Computed values

| formula | symmetry | functional | formation enthalpy [eV/atom] |
|---|---|---|---|
| tetragonal ordered In0.75Al0.25P | I-42m | r2SCAN+rVV10 | -0.45 |